Computed values

Rh6SrSiSb3 (P-6m2) by r²SCAN -> C_abs/V of a small sphere in water (400–700 nm) 14 μm²/μm³, C_abs/V of a small sphere in water (700–1350 nm) 4.8 μm²/μm³
OsCeSi3 (I4mm) by r²SCAN -> C_abs/V of a small sphere in water (400–700 nm) 12 μm²/μm³, C_abs/V of a small sphere in water (700–1350 nm) 4.2 μm²/μm³
Ag2ZrMg (P4/mmm) by r²SCAN -> C_abs/V of a small sphere in water (400–700 nm) 25 μm²/μm³, C_abs/V of a small sphere in water (700–1350 nm) 5.2 μm²/μm³
K4P3 (Cmcm) by r2SCAN+rVV10 -> C_abs/V of a small sphere in water (400–700 nm) 6.1 μm²/μm³, C_abs/V of a small sphere in water (700–1350 nm) 2.3 μm²/μm³
PtRhZr6 (I4/mmm) by r²SCAN -> C_abs/V of a small sphere in water (400–700 nm) 16 μm²/μm³, C_abs/V of a small sphere in water (700–1350 nm) 3.7 μm²/μm³
BiAlAu2 (R-3m) by r²SCAN -> C_abs/V of a small sphere in water (400–700 nm) 11 μm²/μm³, C_abs/V of a small sphere in water (700–1350 nm) 3.3 μm²/μm³
Au3Zr (Pmmn) by r²SCAN -> C_abs/V of a small sphere in water (400–700 nm) 17 μm²/μm³, C_abs/V of a small sphere in water (700–1350 nm) 5.2 μm²/μm³
BaRhAgSb2 (P4/nmm) by r2SCAN+rVV10 -> C_abs/V of a small sphere in water (400–700 nm) 21 μm²/μm³, C_abs/V of a small sphere in water (700–1350 nm) 11 μm²/μm³
MgPt2P (Pnma) by r²SCAN -> C_abs/V of a small sphere in water (400–700 nm) 13 μm²/μm³, C_abs/V of a small sphere in water (700–1350 nm) 6.1 μm²/μm³
PdSi (P4/nmm) by r²SCAN -> C_abs/V of a small sphere in water (400–700 nm) 11 μm²/μm³, C_abs/V of a small sphere in water (700–1350 nm) 6.5 μm²/μm³
Ca2InN (R-3m) by r²SCAN -> C_abs/V of a small sphere in water (400–700 nm) 37 μm²/μm³, C_abs/V of a small sphere in water (700–1350 nm) 4.1 μm²/μm³
GaNbIr2 (I4/mmm) by r²SCAN -> C_abs/V of a small sphere in water (400–700 nm) 7.3 μm²/μm³, C_abs/V of a small sphere in water (700–1350 nm) 3.1 μm²/μm³
ordered FeGa0.5Al0.5 (I4/mmm) by r²SCAN -> C_abs/V of a small sphere in water (400–700 nm) 14 μm²/μm³, C_abs/V of a small sphere in water (700–1350 nm) 6.7 μm²/μm³
Ru2Sr2BP2 (C2/m) by r²SCAN -> C_abs/V of a small sphere in water (400–700 nm) 15 μm²/μm³, C_abs/V of a small sphere in water (700–1350 nm) 8.8 μm²/μm³
Bi4PtNi (P2_1/c) by r2SCAN+rVV10 -> C_abs/V of a small sphere in water (400–700 nm) 11 μm²/μm³, C_abs/V of a small sphere in water (700–1350 nm) 2.9 μm²/μm³
La4SiTeS2 (P2/m) by r2SCAN+rVV10 -> C_abs/V of a small sphere in water (400–700 nm) 18 μm²/μm³, C_abs/V of a small sphere in water (700–1350 nm) 15 μm²/μm³
Al2Rh2La (I4/mmm) by r²SCAN -> C_abs/V of a small sphere in water (400–700 nm) 16 μm²/μm³, C_abs/V of a small sphere in water (700–1350 nm) 5.6 μm²/μm³
CoMg2La2 (P4/mmm) by r²SCAN -> C_abs/V of a small sphere in water (400–700 nm) 24 μm²/μm³, C_abs/V of a small sphere in water (700–1350 nm) 5.4 μm²/μm³
Cu2Ni2Sr3As4 (P-3m1) by r²SCAN -> C_abs/V of a small sphere in water (400–700 nm) 16 μm²/μm³, C_abs/V of a small sphere in water (700–1350 nm) 9.4 μm²/μm³
InAgLa2 (Fm-3m) by r²SCAN -> C_abs/V of a small sphere in water (400–700 nm) 21 μm²/μm³, C_abs/V of a small sphere in water (700–1350 nm) 5.7 μm²/μm³
Au3In (I4/mmm) by r²SCAN -> C_abs/V of a small sphere in water (400–700 nm) 20 μm²/μm³, C_abs/V of a small sphere in water (700–1350 nm) 2.4 μm²/μm³
PdRhMg4Si2 (P-6m2) by r²SCAN -> C_abs/V of a small sphere in water (400–700 nm) 17 μm²/μm³, C_abs/V of a small sphere in water (700–1350 nm) 5.8 μm²/μm³
CuNi8Zr3 (R3m) by r²SCAN -> C_abs/V of a small sphere in water (400–700 nm) 14 μm²/μm³, C_abs/V of a small sphere in water (700–1350 nm) 3.2 μm²/μm³
CuY2As2 (P6_3/mmc) by r²SCAN -> C_abs/V of a small sphere in water (400–700 nm) 17 μm²/μm³, C_abs/V of a small sphere in water (700–1350 nm) 3.4 μm²/μm³
GaPt6Pd2 (P4_2/mnm) by r²SCAN -> C_abs/V of a small sphere in water (400–700 nm) 15 μm²/μm³, C_abs/V of a small sphere in water (700–1350 nm) 2.7 μm²/μm³
Ga2Pd2Ca (I4/mmm) by r²SCAN -> C_abs/V of a small sphere in water (400–700 nm) 33 μm²/μm³, C_abs/V of a small sphere in water (700–1350 nm) 4.2 μm²/μm³
ordered Sc2Te2.5Se0.5 (C2/m) by r2SCAN+rVV10 -> C_abs/V of a small sphere in water (400–700 nm) 14 μm²/μm³, C_abs/V of a small sphere in water (700–1350 nm) 1.9 μm²/μm³
Rh3Ca (C2/m) by r²SCAN -> C_abs/V of a small sphere in water (400–700 nm) 14 μm²/μm³, C_abs/V of a small sphere in water (700–1350 nm) 3.3 μm²/μm³
Zn6Cu2Ni (P-3m1) by r²SCAN -> C_abs/V of a small sphere in water (400–700 nm) 16 μm²/μm³, C_abs/V of a small sphere in water (700–1350 nm) 3.9 μm²/μm³
TaMnFe2C (P4/mmm) by r²SCAN -> C_abs/V of a small sphere in water (400–700 nm) 8.5 μm²/μm³, C_abs/V of a small sphere in water (700–1350 nm) 3.0 μm²/μm³
Pd3HoS4 (Pm-3n) by r²SCAN -> C_abs/V of a small sphere in water (400–700 nm) 14 μm²/μm³, C_abs/V of a small sphere in water (700–1350 nm) 4.7 μm²/μm³
Ba3Pd8Au (R3m) by r²SCAN -> C_abs/V of a small sphere in water (400–700 nm) 15 μm²/μm³, C_abs/V of a small sphere in water (700–1350 nm) 6.6 μm²/μm³